Task: estimate the Meep, on r2SCAN with the gap of HSE06 result for Zn2HfTiN4 [Pmn21].
Answer: metalens zone efficiency at 532 nm 67 %

Task: estimate the r²SCAN result for orthorhombic La1 O3 Sc1 [Imma].
Answer: incompressibility 163 GPa